Cr1 Si2 (space group Fddd, No. 70), biaxially strained by +3% in the (001) plane | revM06 | calculated Eg (direct) 2.557 eV | strain energy per atom 18.83 meV atom⁻¹ | mean in-plane stress σ∥ (positive = tensile) 8.395 GPa; vs expt.: unstrained Cr1 Si2 (P6222): smallest direct gap = 0.67 eV (optical absorption)